Computed values

When a molybdenum-on-tantalum substitution (site 4 of 5) in NbTa₅C₃ (space group P3m1, #156) (1 in 20) is calculated with hybrid DFT (HSE06), the substitution energy is 1.09 eV.
We ran hybrid DFT (HSE06) on Cl substituting for C in Ti6CSb2 (space group P-62m) (1 in 6) and found that its substitution energy is 1.22 eV.
We ran PET-OMat-S (machine-learned potential) on Ge substituting for Ga (site 1 of 3) in Sr2Au3CuGa4 (space group C222) (1 in 12) and found that its substitution energy is 0.16 eV.
When an iridium-on-nickel substitution in Ni₂ZrSi₂ (space group I4/mmm, #139) (1 in 10) is calculated with hybrid DFT (HSE06), the substitution energy is -0.40 eV.
When Ta substituting for Ti in Ti2MoSb (space group P4/mmm) (1 in 16) is calculated with DFT (PBEsol), the substitution energy is 0.69 eV.
When a niobium-on-chromium substitution in CrTa₂C₃ (space group P3̄m1, #164) (1 in 8) is calculated with DFT (PBEsol), the substitution energy is -1.27 eV.
We ran DFT (r2SCAN) on Ti substituting for Fe in ε-FeSi (space group P213) (1 in 16) (remark: doubtful) and found that its substitution energy is -0.24 eV.
When a gallium-on-platinum substitution (next to 1 Au and 11 Pt) in AuPt₈ (space group I4/mmm, #139) (1 in 24) is calculated with BEEF-vdW (remark: doubtful: it includes the strain energy of another functional's geometry), the substitution energy is -1.59 eV.
When a zirconium-on-titanium substitution in AlAuTi (space group F4̄3m, #216) (1 in 8) is calculated with DFT (r2SCAN), the substitution energy is -0.28 eV.
We ran r²SCAN+rVV10+SOC on Si substituting for P in Sn3PO4F3 (space group R3) (1 in 4) and found that its substitution energy is 0.64 eV.
We ran r²SCAN+rVV10 on a lithium-on-magnesium substitution (site 2 of 3) in Cu₄RhMg₅ (space group P4/mmm, #123) (1 in 20) and found that its substitution energy is 0.34 eV.
We ran hybrid DFT (HSE06) on a tellurium-on-sulfur substitution in Y₅Se₅S₂ (space group C2/m, #12) (1 in 6) and found that its substitution energy is 1.54 eV.
We ran DFT (r2SCAN) on a cadmium-on-rhenium substitution in ReSTe (space group F4̄3m, #216) (1 in 16) (remark: doubtful) and found that its substitution energy is 2.05 eV.
When a barium-on-yttrium substitution (site 1 of 2) in Y₆PAs₅ (space group C2/m, #12) (1 in 18) is calculated with DFT (PBEsol), the substitution energy is 2.42 eV.
When a sulfur-on-boron substitution in Fe₇B₃ (space group P6₃mc, #186) (1 in 12) is calculated with DFT (r2SCAN) (remark: doubtful: it includes the strain energy of another functional's geometry), the substitution energy is 0.62 eV.
We ran DFT (PBEsol) on an oxygen-on-nitrogen substitution (site 2 of 4) in Ti₂ZrN₃ (space group P3̄m1, #164) (1 in 24) and found that its substitution energy is -1.64 eV.